Within PET-OMat-S (machine-learned potential), AgAl4Co3 (P4/mmm, tetragonal) is found to have an elastic stiffness coefficient c44 of 81.15 GPa, a ν (Hill average) of 0.277, a longitudinal acoustic velocity (polycrystalline average) of 6.082 km s⁻¹, a shear sound speed (polycrystalline) of 3.380 km s⁻¹ and a Debye temperature from elastic wave velocities of 478.6 K. V2AlN (P63/mmc) was studied in PET-OMat-S (machine-learned potential), where its elastic stiffness coefficient c44 equals 119.7 GPa, its ν (Hill average) equals 0.228, its longitudinal acoustic velocity (polycrystalline average) equals 7.816 km s⁻¹, its shear sound speed (polycrystalline) equals 4.640 km s⁻¹ and its Debye temperature from elastic wave velocities equals 671.8 K. Within PET-MAD-S 1.6 (machine-learned potential), Ge2MgSSe2 (P-3m1, trigonal) is found to have an elastic stiffness coefficient c44 of 48.11 GPa, a ν (Hill average) of 0.247, a longitudinal acoustic velocity (polycrystalline average) of 4.938 km s⁻¹, a shear sound speed (polycrystalline) of 2.864 km s⁻¹ and a Debye temperature from elastic wave velocities of 341.8 K. HfTi3P2 (I4mm) was studied in PET-OMat-S (machine-learned potential), where its elastic stiffness coefficient c44 equals 87.57 GPa, its ν (Hill average) equals 0.254, its longitudinal acoustic velocity (polycrystalline average) equals 6.227 km s⁻¹, its shear sound speed (polycrystalline) equals 3.575 km s⁻¹ and its Debye temperature from elastic wave velocities equals 474.3 K. BaPbSeTe (R3m) was studied in PET-MAD-S 1.6 (machine-learned potential), where its elastic stiffness coefficient c44 equals 30.93 GPa, its ν (Hill average) equals 0.272, its longitudinal acoustic velocity (polycrystalline average) equals 3.218 km s⁻¹, its shear sound speed (polycrystalline) equals 1.801 km s⁻¹ and its Debye temperature from elastic wave velocities equals 180.9 K. MoSi2Zr2 (P4/mbm, tetragonal) was studied in PET-OMAD-S (machine-learned potential), where its elastic stiffness coefficient c44 equals 116.5 GPa, its ν (Hill average) equals 0.246, its longitudinal acoustic velocity (polycrystalline average) equals 6.529 km s⁻¹, its shear sound speed (polycrystalline) equals 3.787 km s⁻¹ and its Debye temperature from elastic wave velocities equals 489.5 K. Within PBEsol, Sr2IrO4 (I4/mmm) (remark: doubtful) is found to have an elastic stiffness coefficient c44 of 59.15 GPa, a ν (Hill average) of 0.315, a longitudinal acoustic velocity (polycrystalline average) of 5.583 km s⁻¹, a shear sound speed (polycrystalline) of 2.899 km s⁻¹ and a Debye temperature from elastic wave velocities of 405.0 K. Co7CuNi2 (P3m1, trigonal) was studied in SevenNet-l3i5 (machine-learned potential), where its elastic stiffness coefficient c44 equals 58.90 GPa, its ν (Hill average) equals 0.327, its longitudinal acoustic velocity (polycrystalline average) equals 5.377 km s⁻¹, its shear sound speed (polycrystalline) equals 2.727 km s⁻¹ and its Debye temperature from elastic wave velocities equals 410.3 K. Within r2SCAN, PbY2Zn2 (P4/mbm, tetragonal) is found to have an elastic stiffness coefficient c44 of 50.97 GPa, a ν (Hill average) of 0.240, a longitudinal acoustic velocity (polycrystalline average) of 4.105 km s⁻¹, a shear sound speed (polycrystalline) of 2.402 km s⁻¹ and a Debye temperature from elastic wave velocities of 278.0 K. BeHg6Te7 (R3) was studied in r2SCAN, where its elastic stiffness coefficient c44 equals 13.37 GPa, its ν (Hill average) equals 0.334, its longitudinal acoustic velocity (polycrystalline average) equals 2.880 km s⁻¹, its shear sound speed (polycrystalline) equals 1.437 km s⁻¹ and its Debye temperature from elastic wave velocities equals 149.2 K. CuGa2Ta (P4/mmm, tetragonal) was studied in PET-OMat-S (machine-learned potential), where its elastic stiffness coefficient c44 equals 72.91 GPa, its ν (Hill average) equals 0.276, its longitudinal acoustic velocity (polycrystalline average) equals 4.652 km s⁻¹, its shear sound speed (polycrystalline) equals 2.586 km s⁻¹ and its Debye temperature from elastic wave velocities equals 347.8 K. BaCaSn2O6 (P4/mmm) was studied in rigid-ion Morse (force field), where its elastic stiffness coefficient c44 equals 82.63 GPa, its ν (Hill average) equals 0.259, its longitudinal acoustic velocity (polycrystalline average) equals 6.615 km s⁻¹, its shear sound speed (polycrystalline) equals 3.773 km s⁻¹ and its Debye temperature from elastic wave velocities equals 524.6 K.